rev-vdW-DF2 predicts that Ir(Me-amd)(CO)2 adsorbed on Ir(111) precovered with 7.4 Si per nm² (1.61 nm² cell, Me-amd: N,N'-dimethylacetamidinate) (remark: the surface itself rearranges) has an internal C-O bond length of the adsorbate of 1.15 Å.